Calculated properties

We ran DFT-PBEsol on C substituting for O (3-fold site) in GdTaO4 in P2/c (6.25% C) and found that its a-axis length is 5.156 Å, its lattice parameter b is 5.473 Å, its lattice parameter c is 5.322 Å, its avg. dopant–NN distance is 2.124 Å and its change in cell volume per atom is 0.175 %.

When Mg2PdAu8 in C2/m, #12 is calculated with DFT (r2SCAN), the a-axis length is 14.78 Å, the lattice parameter b is 4.063 Å, the lattice parameter c is 6.509 Å, the density ρ is 15.28 g/cm^3, the mean nearest-neighbor separation is 2.833 Å and the lattice parameter β (conventional cell) is 105.8 °.

We ran DFT (r2SCAN) on an Al-for-Ge substitution (Al_{Ge}) in orthorhombic copper germanium selenide (1 of 5 replaced) and found that its a-axis length is 3.919 Å, its lattice parameter b is 11.75 Å, its lattice parameter c is 5.595 Å, its average bond length at the dopant site (4 nearest neighbors) is 2.417 Å and its change in cell volume per atom is -0.499 %.

We ran DFT (r2SCAN) on Zn substituting for In (next to 4 As) in In3Ga3As5Sb in Pmm2 (1 in 6) and found that its a-axis length is 4.176 Å, its lattice parameter b is 12.43 Å, its lattice parameter c is 5.993 Å, its average bond length at the dopant site (4 nearest neighbors) is 2.474 Å and its change in cell volume per atom is -2.264 %.

We ran DFT-PBEsol on LaCO in C2/m and found that its a-axis length is 7.021 Å, its lattice parameter b is 3.969 Å, its lattice parameter c is 7.265 Å, its density ρ is 5.502 g/cm^3, its mean nearest-neighbor separation is 2.010 Å and its lattice parameter β (conventional cell) is 95.62 °.

We ran DFT (r2SCAN) on a Na-for-Rb substitution (Na_{Rb}) in RbKPdBr4 in Pmmm, #47 (1 of 8 replaced) and found that its a-axis length is 4.381 Å, its lattice parameter b is 7.444 Å, its lattice parameter c is 7.581 Å, its average bond length at the dopant site (8 nearest neighbors) is 3.316 Å and its change in cell volume per atom is -1.498 %.

We ran DFT (r2SCAN) on a S-for-I substitution (S_{I}) (5-fold site) in Ba4PoI4 in C2/m, #12 (1 of 12 replaced) and found that its a-axis length is 16.18 Å, its lattice parameter b is 4.956 Å, its lattice parameter c is 12.14 Å, its average bond length at the dopant site (5 nearest neighbors) is 3.154 Å and its change in cell volume per atom is -0.957 %.

When PbSnSSe in Cm, #8 is calculated with hybrid DFT (HSE06), the a-axis length is 7.345 Å, the lattice parameter b is 12.68 Å, the lattice parameter c is 7.457 Å, the density ρ is 6.612 g/cm^3, the mean nearest-neighbor separation is 2.822 Å and the lattice parameter β (conventional cell) is 108.6 °.